formula & system & functional & remark & excess energy over bulk rutile (space group P42/mnm) and isolated NH$_3$ at 0 K [meV per cation] \\
\hline
free-standing (110)-cut membrane of rutile-structured TiO$_2$ (P42/mnm) comprising 4 cationic layers & 2×1 supercell, 1 NH$_3$ adsorbed on each surface per 38 Å² cell & LDA on r2SCAN+rVV10 geometries & not checked against measurements; these methods wrongly put other TiO2 phases below rutile & 59.1 \\